First-principles data

SrLaNi2Sb2 in P-3m1 by r2SCAN => formation energy per atom -0.86 eV per atom
CaNiIn2 in No. 63 by PBEsol => formation energy per atom -0.41 eV per atom
WCu2Al in No. 123 by TM => formation energy per atom 0.06 eV per atom
LaMn2SbAs in Cmcm by PET-OMat-S (machine-learned potential) (remark: doubtful: it relaxed to a cell whose proportions differ from the given one's by over 8%) => formation energy per atom -0.52 eV per atom